neutral complex [MoF5(H2O)] in water, geometry: octahedral, multiplicity: 2; B3LYP-D4/C-PCM with no outer waters; smallest bond length between Mo and F: 1.846 Å; maximum bond length r_max(Mo–F): 1.901 Å; length of the Mo–O(aqua) bond: 2.095 Å
reaction Ru(cymene)(chd)* → Ru(chd)* + cymene* on Ru(0001), chd: 1,3-cyclohexadiene, cymene: p-cymene; harmonic transition-state theory on rev-vdW-DF2 (remark: this method missed its lab check on barriers; the path may rise further; only an estimate, as no saddle converged); 200 °C forward rate constant, log10(k/s⁻¹): 2.3; 300 °C forward rate constant, log10(k/s⁻¹): 4.1; 400 °C forward rate constant, log10(k/s⁻¹): 5.4; log10 of the site-normalized backward rate constant in s⁻¹ at unit coverages, 300 °C: -19.0; log10 of the fraction of gas-phase collisions with the surface that lead to reaction at 300 °C: 0.0
orthorhombic molybdenum mononitride (MoN) in Pnma, neutral vacant Mo site (VMo); optB86b-vdW on r2SCAN geometries (remark: not checked against measurements; the perfect host can distort, which makes this less sure); E_f (bulk Mo reference): 1.07 eV
H-covered 2×2 InP(001) surface, reaction CH3(g) + H* → CH4(g) (abstraction by a radical) at a surface P atom, one hydrogen bonded to each dimer, in-plane cell area 1.39 nm²; transition-state theory on rev-vdW-DF2//r2SCAN+rVV10 (remark: r2SCAN+rVV10 missed its lab check on barriers); log10 of the reaction rate per free site in s⁻¹ from the gas at 1 Torr and 400 °C: 4.9; log10 of the reaction rate per free site in s⁻¹ from the gas at 1 Torr and 550 °C: 4.9; log10 of the reaction rate per free site in s⁻¹ from the gas at 1 Torr and 700 °C: 4.8
amorphous In-Ga-O (In:Ga = 1:2) containing one interstitial N2 molecule, electron chemical potential at the CBM, N2 gas reservoir; HISS (remark: a learned potential made the glass; not checked against measurements; without dispersion); std. dev. of E_form over sites bordering voids at charge 0: 0.44 eV
amorphous InGaZnO4, O atom (bonded to 1 Ga and 3 Zn; 2.89 Å from the defect) at an O vacancy (charge +2; the missing O was bonded to 1 Ga and 2 Zn; nearest metals Zn at 2.0 Å, Zn at 2.0 Å, Ga at 2.6 Å, Ga at 2.9 Å and In at 3.7 Å); r²SCAN (remark: such values missed their lab check; a learned potential made the glass; includes a lasting rearrangement of the glass); C_Q (e²qQ/h) of ¹⁷O: -1.96 MHz; quadrupolar asymmetry: 0.74
an isolated pair of neutral O and V atoms, lowest electronic state found, spin-unrestricted; scalar-relativistic LDA (remark: unlike r2SCAN's); net number of unpaired electrons at 0.6 Å: 1
amorphous oxide with a metal composition of In:Ga:Zn = 5:1:6, H atom (neighbours Ga at 1.61 Å (which has 3 O), Zn at 1.72 Å (3 O); nearest O at 2.68 and 2.80 Å) at an O vacancy holding two H (charge 0; as two H on metals; the missing O was bonded to 1 In, 1 Ga and 1 Zn; nearest metals Zn at 1.9 Å, Ga at 1.9 Å, In at 2.3 Å, Zn at 3.4 Å and Zn at 3.5 Å); HSE06 on r2SCAN geometries (remark: such values missed their lab check, which had only other elements; a learned potential made the glass); nuclear quadrupole coupling constant C_Q of ²H: 0.086 MHz; quadrupolar asymmetry: 0.19
amorphous Si3N4 surface with 4.3 NH2 nm⁻² and 4.3 NH nm⁻², reaction N-H* + Ru(EtCp)(dmpd) → N-Ru(EtCp)* + Hdmpd (Ru(EtCp)(dmpd) = (2,4-dimethylpentadienyl)(ethylcyclopentadienyl)ruthenium) at a full inhibitor layer of acetylacetone (enol) (bound by Hacac + NH2* → C5H7O2* + NH3; 3.4 per nm²), less one molecule per cell,, simulation cell cross-section 1.16 nm²; HSE06-D3(BJ)//r2SCAN+rVV10 (remark: not checked against measurements; a higher saddle may lie on the way; from a constrained structure, not a true saddle; its edge-sharing tetrahedra may be unusually reactive; one patch of a glass that a learned potential made; the constraint may raise the top; the slab has a lower form); TS energy relative to separated reactants: 2.33 eV; ΔETS = ETS(with inhibitor) − ETS(without inhibitor), best site on each surface: 2.09 eV
monoclinic HfO2(-111) hydroxylated to 2.3 bridged and 2.3 terminal OH groups/nm², N atom (in C6H18N3Zr; bonded to 2 C and Zr, and to Hf of the surface; one of 2 alike) of reacted Zr(NMe2)4 (split into C6H18N3Zr (on Hf and O) and C2H7N (with H from the slab, with no bond to the surface)), adsorbed at an areal density of 0.76/nm²; PBEsol ΔSCF on r2SCAN+rVV10 geometries (remark: its lab check passed, but had no case like this; other products may be lower); N 1s XPS peak position on a binding-energy scale zeroed at the adsorbate-free surface's vacuum level and calibrated with one measured line: 403.16 eV
amorphous SiO2 with 4.1×10¹⁴ OH/cm², reaction O-H* + BCl3 → O-BCl2* + HCl, simulation cell cross-section 1.45 nm²; ωB97M-V//r2SCAN+rVV10 (remark: not checked against measurements; one patch of a glass that a learned potential made; the slab has a lower form); energy change of reaction from isolated reactants to adsorbed products: -0.85 eV; ΔE_rxn (separated reactants → separated products): -0.54 eV; reaction energy for desorption of the gaseous product: 0.32 eV
Si(100)(2×1) with 0.5 ML OH and 0.5 ML H paired on each dimer, with OH confined to one side of the row, surface Si atom (bonded to H and 2 Si, and to C of the adsorbate; 1.4 Å below the adsorbate-free surface's top heavy atom) beside reacted butanal (inserted into a surface Si-Si bond), adsorbed at an areal density of 0.85/nm²; r2SCAN ΔSCF on r2SCAN+rVV10 geometries (remark: other products may be lower); Si 2p3/2 XPS peak position on a binding-energy scale zeroed at the adsorbate-free surface's vacuum level and calibrated with one measured line: 103.92 eV; Si 2p3/2 binding energy shift relative to the substrate peak: 0.35 eV; Si 2p3/2 initial-state shift vs. the substrate line: -0.12 eV; final-state contribution to the Si 2p3/2 core-level shift relative to the substrate peak: 0.47 eV